| crystal | theory | result |
|---|---|---|
| antiperovskite Mn3InN | r²SCAN | volumetric mass density 7.09 g/cm3; E_hull (compound itself excluded from the hull) -16 meV per atom; energy of cohesion 3.71 eV per atom; total DOS at the Fermi energy 0.52 per eV per atom |
| anti-PbCl2-type Rb2S | the Bethe-Salpeter equation for an X-ray absorption spectrum (on r2SCAN's bands) | X-ray absorption cross section at the first maximum of the sulfur K edge from the Bethe–Salpeter equation 0.22 Mb |